First-principles data

When MgZr3Au2NiAl2 in Amm2 is calculated with HSE, the E_f is -0.6 eV per atom. When BaSrH3Br in C2/m is calculated with GGA-PBEsol, the E_f is -1.1 eV per atom. We ran r²SCAN on ordered Rb0.5Na0.5ZnP in P4mm, tetragonal and found that its E_f is -0.5 eV per atom. When Ga3B2P5 in R3m, rhombohedral is calculated with r²SCAN, the E_f is -0.3 eV per atom. When YHfPdCu in F-43m, cubic is calculated with r²SCAN+D3(BJ)-ATM, the E_f is -0.4 eV per atom. When RbAuS in P-6m2 is calculated with SCAN+rVV10, the E_f is -0.8 eV per atom. When ZnCd5S4Se2 in Cm, monoclinic is calculated with optB88-vdW (remark: doubtful: it includes the strain energy of another functional's geometry), the E_f is -0.7 eV per atom. We ran RPA@r²SCAN on AgYTe2 in R3m, rhombohedral and found that its E_f is -0.8 eV per atom. When SrCa2Zn in P4mm, tetragonal is calculated with GGA-PBEsol, the E_f is -0.1 eV per atom. We ran LDA on HfV2PtS8 in C2/m, monoclinic (remark: doubtful: it includes the strain energy of another functional's geometry) and found that its E_f is -1.0 eV per atom. When InGa2As3 in Pmm2, orthorhombic is calculated with PET-MAD-S 1.6 (machine-learned potential), the E_f is -0.4 eV per atom. When Ti2ZrAl6 in P6/mmm, hexagonal is calculated with LDA (remark: doubtful: it includes the strain energy of another functional's geometry), the E_f is -0.3 eV per atom. We ran PET-OMAD-S+D3(BJ) (machine-learned potential) on Sb4Te4SeS3 in P1 and found that its E_f is -0.2 eV per atom. When Ga2Se3 in Pnma, orthorhombic is calculated with SCAN (remark: doubtful: it includes the strain energy of another functional's geometry), the E_f is -0.5 eV per atom. In the lab, Ga2Se3 (cubic, F-43m) shows a formation enthalpy of -408.8 kJ/mol (298 K). We ran PET-OMAD-S (machine-learned potential) on LaCuSnS3 in P21/m, monoclinic and found that its E_f is -1.1 eV per atom. When ordered Sc0.25Ga0.25Al0.5N in R3m, rhombohedral is calculated with GGA-PBEsol, the E_f is -1.3 eV per atom.